DFT results

At the SevenNet-0 (machine-learned potential) level, monoclinic SrPbCu₄O₆ (C2/m) (-3% axial strain in the [100] direction) shows an E_strain of 6.642 meV atom⁻¹ and a σ (uniaxial, tension positive) of -5.243 GPa.
At the DFT-LDA level, cubic TaRu₂In (Fm3̄m) (+4.5% shear, axes [110] and [001]) shows an E_strain of 12.23 meV atom⁻¹ and a shearing stress of 5.758 GPa.
At the r²SCAN+D3(BJ) level, monoclinic C₆FI₂N₃O₆ (C2) (-2% axial strain in the [001] direction) shows an E_strain of 0.201 meV atom⁻¹ and a σ (uniaxial, tension positive) of -0.207 GPa.
At the DFT (r2SCAN) level, MoCo3Si4 (R3) (+3% biaxial strain in the (10-10) plane, other dimensions held) (remark: doubtful) shows an E_strain of 29.07 meV atom⁻¹.
At the SevenNet-l3i5 (machine-learned potential) level, trigonal KCdCrBr₆ (P312) (under biaxial strain of -1% in the (0001) plane) shows an E_strain of 0.790 meV atom⁻¹ and a ⟨σ∥⟩ (tension positive) of -0.368 GPa.
According to SevenNet-0 (machine-learned potential), cubic Mn₆FeInO₂ (Fm3̄m) (-3.6% equibiaxial strain in (001), other strain components zero) has an E_strain of 37.50 meV atom⁻¹ and a ⟨σ∥⟩ (tension positive) of -10.62 GPa.
At the DFT (r2SCAN) level, tetragonal Hf₂Ge (I4/mcm) (-3% axial strain in the [110] direction) shows an E_strain of 12.73 meV atom⁻¹ and a σ (uniaxial, tension positive) of -7.129 GPa.
At the GFN1-xTB (tight binding) level, tetragonal Pb₃SnSe₂Te₂ (P4/mmm) (+1.5% axial strain in the [110] direction) shows an E_strain of 5.679 meV atom⁻¹ and a σ (uniaxial, tension positive) of 4.348 GPa.
At the PET-OMat-S (machine-learned potential) level, RhCu2Al4 (Cmmm) (-2% biaxial strain in the (001) plane) shows an E_strain of 10.40 meV atom⁻¹ and a ⟨σ∥⟩ (tension positive) of -5.952 GPa.
According to DFT (PBEsol), rhombohedral Hg₄Se₃Te (R3m) (under biaxial strain of -2% in the (0001) plane) has an E_strain of 6.110 meV atom⁻¹ and a ⟨σ∥⟩ (tension positive) of -1.609 GPa.
At the PET-MAD-S 1.6 (machine-learned potential) level, orthorhombic La₄GeSi₃ (Pmm2) (under biaxial strain of +1.5% in the (001) plane) shows an E_strain of 4.377 meV atom⁻¹ and a ⟨σ∥⟩ (tension positive) of 1.789 GPa.
At the DFT (PBEsol) level, InGa3Sb2As2 (P3m1) (+3.6% uniaxial strain along [1-100]) shows an E_strain of 7.772 meV atom⁻¹ and a σ (uniaxial, tension positive) of 2.446 GPa.
At the SevenNet-0 (machine-learned potential) level, Zr3Pd2NiAl3 (P-62m) (+1% uniaxial strain along [11-20], other dimensions held) (remark: doubtful: it relaxed to a cell whose proportions differ from the given one's by over 8%) shows an E_strain of 0.792 meV atom⁻¹ and a σ (uniaxial, tension positive) of 1.459 GPa.
According to DFT (PBEsol), tetragonal ScAg₂O₄ (I4₁/a) (-0.75% axial strain in the [001] direction) has an E_strain of 0.421 meV atom⁻¹ and a σ (uniaxial, tension positive) of -1.535 GPa.
At the PET-OMAD-S (machine-learned potential) level, B8 AlP (-2.25% equibiaxial strain in (112̄0), other strain components zero) shows an E_strain of 13.31 meV atom⁻¹ and a ⟨σ∥⟩ (tension positive) of -6.210 GPa.
According to SevenNet-l3i5+D3(BJ) (machine-learned potential), triclinic HfZrPdS₆ (P1) (under biaxial strain of +1% in the (010) plane) has an E_strain of 1.796 meV atom⁻¹ and a ⟨σ∥⟩ (tension positive) of 1.389 GPa.
According to BLYP+D3, CaH2 (Fm-3m) (+1% biaxial strain in the (001) plane, other dimensions held) has an E_strain of 0.803 meV atom⁻¹ and a ⟨σ∥⟩ (tension positive) of 0.970 GPa.
According to DFT (r2SCAN), orthorhombic Co₄RhNiAl₆ (Imm2) (-1% axial strain in the [001] direction) (remark: doubtful) has an E_strain of 1.075 meV atom⁻¹ and a σ (uniaxial, tension positive) of -2.617 GPa.
At the DFT (PBEsol) level, Cu3Au-type Pd₃Sn (under biaxial strain of -2% in the (001) plane) shows an E_strain of 9.170 meV atom⁻¹ and a ⟨σ∥⟩ (tension positive) of -5.022 GPa.
At the DFT (PBEsol) level, X2-Y₂SiO₅ (C2/c) (+1.5% equibiaxial strain in (010), other strain components zero) shows an E_strain of 4.506 meV atom⁻¹ and a ⟨σ∥⟩ (tension positive) of 3.881 GPa.
According to EAM (force field), Fe6Pt5Ni (Immm) (+1% biaxial strain in the (100) plane) has an E_strain of 0.983 meV atom⁻¹ and a ⟨σ∥⟩ (tension positive) of 1.164 GPa.
At the DFT (r2SCAN) level, tetragonal In₆GaBi (P4/mmm) (+3% equibiaxial strain in (100), other strain components zero) (remark: doubtful) shows an E_strain of 11.71 meV atom⁻¹.
According to SevenNet-l3i5 (machine-learned potential), corundum-type Mg₄Ta₂O₉ (under biaxial strain of -1% in the (112̄0) plane) has an E_strain of 1.856 meV atom⁻¹ and a ⟨σ∥⟩ (tension positive) of -2.697 GPa.
At the DFT (r2SCAN) level, trigonal Cs₂LiRhF₆ (P3̄m1) (+2% axial strain in the [112̄0] direction) shows an E_strain of 0.466 meV atom⁻¹ and a σ (uniaxial, tension positive) of 0.710 GPa.